DFT results

crystal  symmetry  case  functional  remark  result
ordered AlP0.5As0.5  Pmn2_1, No. 31  -  PET-OMAD-S (machine-learned potential)  -  shear modulus (Hill average) 38.83 GPa; Young's modulus (Hill average) 99.41 GPa
Pb2HfNbO6  P4/mmm  -1% uniaxial strain along [001]  DFT-PBE  doubtful  density of states at the Fermi level 0.407 states/eV per atom
Sn2ZrTiO6  Pmm2, No. 25  uniaxially strained by -1.5% along [010]  MACE-MPA-0 (machine-learned potential)  -  volume 15 Å³ per atom
Gd2MnAlO6  R-3  at 16 GPa  PET-OMat-S (machine-learned potential)  -  volume 10 Å³ per atom